Ta2Si in I4/mcm, Sn substituting for Si, 1 in 8 | PBEsol | substitution energy E$_{sub}$: 3.01 eV
BLaS$_3$ in C2/m, Si on the B site ($\mathrm{Si_{B}}$), 1-in-8 replacement | r²SCAN | substitution energy E$_{sub}$: 0.88 eV
monoclinic O$_3$W in P2$_1$/c, Pb on the W site ($\mathrm{Pb_{W}}$) (site 2 of 2), 1-in-8 replacement | PBEsol (remark: doubtful) | substitution energy E$_{sub}$: 9.61 eV
Al$_2$AsB$_4$N$_5$ in R3, Cd on the Al site ($\mathrm{Cd_{Al}}$) (site 2 of 2), 1-in-8 replacement | r²SCAN+D3(BJ) (remark: doubtful: it includes the strain energy of another functional's geometry) | substitution energy E$_{sub}$: 5.75 eV